Q: What does LAK on r²SCAN geometries give for an In atom (neighbours O at 2.13, 2.15, 2.16, 2.18, 2.19 and 2.50 Å; nearest metal Zn at 2.98 Å; 4.76 Å from the defect) at an O vacancy (charge +1; the missing O was bonded to 1 In and 2 Zn; nearest metals Zn at 1.7 Å, In at 1.9 Å, Zn at 2.3 Å, In at 3.3 Å and Zn at 3.3 Å) in a-InGaZnO4 (cooling rate 270 K/ps) (remark: a learned potential made the glass; it may ionize in a larger cell; this form is never the stable one in HSE06)?
A: The atomic s spin population ρ_s in the PAW sphere is 0.004 electrons, the p spin population ρ_p inside the atom's PAW sphere is 0.002 electrons and the d-projected spin population within the atomic PAW sphere is 0.001 electrons.